Calculated properties

formula; system; theory; remark; result
a-InGaZnO₄ cooled at a rate of 3 × 10¹² K/s; "O atom (bonded to 1 In and 3 Zn; 3.05 Å from the defect) at an O vacancy (charge +2; the missing O was bonded to 1 In and 2 Ga; nearest metals Ga at 2.4 Å, Zn at 2.7 Å, Ga at 2.7 Å, In at 2.8 Å and Zn at 2.8 Å)"; r²SCAN; "such values missed their lab check; a learned potential made the glass; the sign means little, as η is near 1"; "¹⁷O NMR quadrupolar coupling parameter C_Q -3.36 MHz; quadrupolar asymmetry parameter η_Q 0.95"
In-Ga-Zn oxide (amorphous, 4:2:3 metal atomic ratio); "O atom (bonded to 2 In and 1 Zn; 2.92 Å from the defect) at an O vacancy holding one H (charge +1; as H on metal; the missing O was bonded to 1 In, 1 Ga and 2 Zn; nearest metals Ga at 1.7 Å, Zn at 2.1 Å, In at 2.5 Å, Zn at 2.8 Å and Zn at 3.5 Å)"; HSE06 on r²SCAN geometries; "such values missed their lab check; a learned potential made the glass"; ¹⁷O NMR quadrupolar coupling parameter C_Q 4.90 MHz
amorphous In-Ga-Zn oxide (In:Ga:Zn = 1:1:2); "O atom (bonded to 1 In and 2 Zn; 2.71 Å from the defect) at an O vacancy holding two H (charge +2; as one H on metal and a hydroxyl; the missing O was bonded to 2 In and 2 Zn; nearest metals Zn at 1.8 Å, In at 2.1 Å, In at 2.4 Å, Zn at 3.0 Å and Ga at 3.4 Å)"; LAK on r²SCAN geometries; "such values missed their lab check; a learned potential made the glass"; ¹⁷O NMR quadrupolar coupling parameter C_Q 4.24 MHz
In-Ga-Zn oxide (amorphous, 1:3:2 metal atomic ratio); "O atom (bonded to 1 In and 2 Ga; 2.46 Å from the defect) at an O vacancy (charge 0; the missing O was bonded to 2 In and 1 Ga; nearest metals In at 1.6 Å, Ga at 1.9 Å, In at 2.0 Å, Ga at 3.2 Å and Ga at 3.2 Å)"; LAK on r²SCAN geometries; "such values missed their lab check; a learned potential made the glass"; ¹⁷O NMR quadrupolar coupling parameter C_Q 5.09 MHz
amorphous In-Ga-Zn oxide (In:Ga:Zn = 2:1:1); "O atom (bonded to 1 Ga and 3 Zn; 3.92 Å from the defect) at interstitial H (charge +1; as a hydroxyl; nearest metals Zn at 2.3 Å, Zn at 2.3 Å, In at 2.6 Å, Ga at 2.8 Å and In at 3.0 Å)"; r²SCAN; "such values missed their lab check; a learned potential made the glass"; "¹⁷O NMR quadrupolar coupling parameter C_Q -2.70 MHz; quadrupolar asymmetry parameter η_Q 0.28"
amorphous InZnO_x (In/Zn = 1/3); "O atom (bonded to 2 In and 2 Zn; 3.90 Å from the defect) at an O vacancy holding two H (charge 0; as two H on metals; the missing O was bonded to 1 In and 3 Zn; nearest metals Zn at 2.1 Å, Zn at 2.1 Å, Zn at 2.3 Å, In at 2.3 Å and Zn at 3.2 Å)"; r²SCAN; "such values missed their lab check; a learned potential made the glass"; "¹⁷O NMR quadrupolar coupling parameter C_Q -2.38 MHz; quadrupolar asymmetry parameter η_Q 0.85"
In-Ga-Zn oxide (amorphous, 1:1:4 metal atomic ratio); "O atom (bonded to 1 Ga and 3 Zn; 3.70 Å from the defect) at interstitial H (charge -1; as a hydroxyl; nearest metals Ga at 2.4 Å, Zn at 2.5 Å, Zn at 2.6 Å, Ga at 2.8 Å and Ga at 3.0 Å)"; r²SCAN; "such values missed their lab check; a learned potential made the glass; it may ionize in a larger cell; metals trap two of the electrons, and in HSE06 such forms are almost never as stable as charge +1"; "¹⁷O NMR quadrupolar coupling parameter C_Q -2.88 MHz; quadrupolar asymmetry parameter η_Q 0.78"
In-Ga-Zn oxide (amorphous, 10:1:1 metal atomic ratio); "O atom (bonded to 2 In and 1 Zn; 3.32 Å from the defect) at an O vacancy (charge +2; the missing O was bonded to 2 In and 1 Ga; nearest metals In at 2.0 Å, In at 2.2 Å, Ga at 2.3 Å, In at 3.6 Å and Zn at 3.8 Å)"; LAK on r²SCAN geometries; "such values missed their lab check; a learned potential made the glass; includes a lasting rearrangement of the glass"; ¹⁷O NMR quadrupolar coupling parameter C_Q 4.83 MHz
amorphous In-Ga-Zn oxide (In:Ga:Zn = 2:3:1); "O atom (bonded to 2 In, 1 Ga and 1 Zn; to 1 In, 1 Ga and 1 Zn without the defect; 3.67 Å from the defect) at an O vacancy (charge +2; the missing O was bonded to 1 In, 2 Ga and 1 Zn; nearest metals Ga at 1.9 Å, Ga at 2.2 Å, Zn at 2.3 Å, In at 2.7 Å and Ga at 3.0 Å)"; r²SCAN; "such values missed their lab check; a learned potential made the glass"; "¹⁷O NMR quadrupolar coupling parameter C_Q 4.12 MHz; quadrupolar asymmetry parameter η_Q 0.10"
In-Ga-Zn oxide (amorphous, 3:1:2 metal atomic ratio); O atom (bonded to 2 In and 2 Zn at 1.89 to 2.40 Å), pristine, quenched model 7; r²SCAN; "such values missed their lab check; a learned potential made the glass"; "¹⁷O NMR quadrupolar coupling parameter C_Q -2.36 MHz; quadrupolar asymmetry parameter η_Q 0.08"
amorphous In-Ga-Zn oxide (In:Ga:Zn = 2:1:3); O atom (bonded to 1 In and 3 Zn at 1.91 to 2.34 Å), defect-free, quenched sample 1; r²SCAN; "such values missed their lab check; a learned potential made the glass"; "¹⁷O NMR quadrupolar coupling parameter C_Q -2.39 MHz; quadrupolar asymmetry parameter η_Q 0.69"
In-Ga-Zn oxide (amorphous, 4:1:1 metal atomic ratio); "O atom (bonded to 3 In and 1 Zn; 2.63 Å from the defect) at an O vacancy holding two H (charge +2; as one H on metal and a hydroxyl; the missing O was bonded to 3 In and 1 Zn; nearest metals Zn at 1.9 Å, In at 2.1 Å, In at 2.2 Å, In at 2.4 Å and In at 3.6 Å)"; r²SCAN; "such values missed their lab check; a learned potential made the glass"; "¹⁷O NMR quadrupolar coupling parameter C_Q 5.06 MHz; quadrupolar asymmetry parameter η_Q 0.31"